First-principles data

(104) MnCo3Ga4 surface (P4/mmm, #123), outermost layer MnCo3Ga4, subsurface MnCo3Ga4; r2SCAN meta-GGA; Co surface-atom displacement along the outward normal, referenced to the slab center: -0.04 angstrom; Mn surface-atom displacement along the outward normal, referenced to the slab center: 0.11 angstrom
(100) Au3TaTe4 surface (P-43m, #215), outermost layer half a plane of Au, subsurface 2 Te; r2SCAN+rVV10; Au surface-atom displacement along the outward normal, referenced to the slab center: -0.38 angstrom
(131) BaSrGa3 surface (Cmcm, #63), outermost layer Ga, subsurface Ga and Ba; r2SCAN meta-GGA; Ga surface-atom displacement along the outward normal, referenced to the slab center: -0.44 angstrom
(100) CsUVO6 surface (P21/c, #14), outermost layer Cs, subsurface O; r2SCAN meta-GGA; Cs surface-atom displacement along the outward normal, referenced to the slab center: -0.37 angstrom
MgCd2O3 (Cmc21), (100) surface, ending in Cd over O; r2SCAN meta-GGA; Cd surface-atom displacement along the outward normal, referenced to the slab center: -0.18 angstrom
(0001) Zr3CN2 surface (P-3m1, #164), outermost layer half a plane of Zr, subsurface N; r2SCAN meta-GGA; Zr surface-atom displacement along the outward normal, referenced to the slab center: -0.26 angstrom
(001) BaVO3Cl surface (Pnma, #62), outermost layer O, subsurface BaO2; r2SCAN meta-GGA; O surface-atom displacement along the outward normal, referenced to the slab center: -0.03 angstrom
In3BiTe (P21/m), (10-1) surface, ending in In over Te; r2SCAN+rVV10; In surface-atom displacement along the outward normal, referenced to the slab center: -2.18 angstrom